- HfVPb3S10 [P3m1]: LDA density of states within about 0.4 eV of the Fermi level 0.313 states/eV per atom, spin polarisation near the Fermi level 53.73 %, largest spin moment on one atom 1.329 μB
- MgZrPd2 [I-4m2]: MACE-MPA-0 (machine-learned potential) volume 17.8 Å³ per atom
- cubic TiMnRhGe (titanium manganese rhodium germanide) [F-43m, No. 216]: PBEsol calculated smallest direct gap 0.200 eV
- tetragonal strontium aluminum tantalate [P4/mmm, No. 123], P4/mmm-ordered, unlike-pair fraction 33%: HSE06 onset of strong absorption (10 per μm) 5.057 eV, reflectance at 589 nm 10.77 %, refractive index at 589 nm 1.977, extinction coefficient at 589 nm 0.000, refractive index at 193 nm 2.460, extinction coefficient at 193 nm 0.612
- orthorhombic HfCoSi (hafnium cobalt silicide) [Pnma, No. 62], +1% biaxial strain parallel to (010): r2SCAN lattice constant a 6.424 Å, lattice constant b 3.778 Å, lattice constant c 7.086 Å, density 10.25 g/cm³, mean distance to the nearest neighbour 2.441 Å, shortest distance from Co to its first shell of neighbours 2.310 Å
- cubic zinc(II) oxide [F-43m, No. 216], shear strain of +2.25% between the [110] and [001] directions: PBEsol onset of strong absorption (10 per μm) 2.224 eV, reflectance at 589 nm 14.45 %, refractive index at 589 nm 2.106, extinction coefficient at 589 nm 0.447, refractive index at 193 nm 2.053, extinction coefficient at 193 nm 0.612 [observed: unstrained ZnO (wurtzite, P63mc): refractive index 2.008 (one of two listed values)]
- orthorhombic Ca-Pd-Ir-In compound Ca2PdIrIn [Pmmn, No. 59], Pmmn-ordered, unlike-pair fraction 0%: PBEsol formation energy -0.56 eV per atom
- orthorhombic Zr-Ti-Al compound Zr4TiAl3 [Fmmm, No. 69]: optPBE-vdW (remark: doubtful) volume 19.7 Å³ per atom
- tetragonal Co-Pt compound CoPt2 [I41/amd, No. 141], FM spin arrangement: r2SCAN net magnetic moment 0.96 μB per atom
- rhombohedral Sn7S3SeTe3 [R3m, No. 160]: r2SCAN formation energy -0.33 eV per atom
- RuCo3GeSi3 [R3]: PET-OMat-S (machine-learned potential) formation energy -0.49 eV per atom
- trigonal BaHfAs2O8 [P-3m1, No. 164]: HSE06 onset of strong absorption (10 per μm) 6.944 eV, reflectance at 589 nm 7.003 %, refractive index at 589 nm 1.720, extinction coefficient at 589 nm 0.000, refractive index at 193 nm 2.098, extinction coefficient at 193 nm 0.011
- orthorhombic Cu3ClI2 [Imm2, No. 44]: PET-MAD-S 1.6 (machine-learned potential) shear modulus (Hill average) 13.40 GPa, Young's modulus (Hill average) 36.85 GPa, Poisson's ratio (Hill average) 0.375, longitudinal speed of sound in a polycrystal 3.511 km/s, transverse speed of sound in a polycrystal 1.569 km/s, elastic Debye temperature 181.7 K
- hexagonal Zr3PtNiAgAl3 [P-6, No. 174]: r2SCAN calculated band gap 0.00 eV
- InAl2Sb3 [Imm2], +2.25% shear strain between [010] and [100]: MACE-MPA-0 (machine-learned potential) (remark: without LO-TO splitting) highest zone-center phonon frequency 286 cm⁻¹
- monoclinic CBr2OS [P21/c, No. 14], same cell size and shape as CCl2OS: r2SCAN+D3(BJ) shear modulus (Hill average) 9.68 GPa, Young's modulus (Hill average) 25.00 GPa, Poisson's ratio (Hill average) 0.291